compound & symmetry & method & remark & result \\
\hline
ordered Mg0.75Zn0.25Se0.25Te0.75 & Cm & r2SCAN & - & mh* (harmonic average over directions) 0.450 m0; G_VRH 16.56 GPa; Young's modulus (Voigt–Reuss–Hill average) 43.96 GPa; Poisson's ratio νH in the Hill approximation 0.327; polycrystalline longitudinal elastic wave velocity vl 3.977 km/s \\
ordered AlP0.4As0.2Sb0.4 & R3m & PBEsol & doubtful: the gap is so narrow that the bands may be inverted & mh* (harmonic average over directions) 0.274 m0 \\
AsN6Sb & R3 & PBEsol & - & mh* (harmonic average over directions) 0.449 m0; G_VRH 50.84 GPa; Young's modulus (Voigt–Reuss–Hill average) 131.6 GPa; elastic stiffness c11 129.2 GPa; elastic stiffness c12 83.15 GPa \\
Rb2SrCdCl6 & Fm-3m & PBEsol+D3(BJ) & - & mh* (harmonic average over directions) 0.876 m0; G_VRH 6.70 GPa; Young's modulus (Voigt–Reuss–Hill average) 18.74 GPa; elastic stiffness c11 65.08 GPa; elastic stiffness c12 14.03 GPa \\
Ca6S2Se3 & C2/m & mTASK & doubtful & mh* (harmonic average over directions) 2.383 m0 \\
Cs2Rb2Li2BiSb & Pm & WC & doubtful & mh* (harmonic average over directions) 1.778 m0 \\
Cd6SeTe5 & P31m & WC & - & mh* (harmonic average over directions) 0.138 m0 \\
Br4GaHg & P-1 & r²SCAN+D3(BJ) & - & mh* (harmonic average over directions) 1.251 m0 \\
Cu2NiSiO4 & P2/m & PBEsol & doubtful & mh* (harmonic average over directions) 1.764 m0 \\
ordered Cd0.875Zn0.125Se & P3m1 & r2SCAN & - & mh* (harmonic average over directions) 0.288 m0 \\
B2CdO6Si & R-3 & SCAN+rVV10 & - & mh* (harmonic average over directions) 1.648 m0 \\
BiLaO6Ru & P312 & HSE06 & doubtful & mh* (harmonic average over directions) 2.096 m0 \\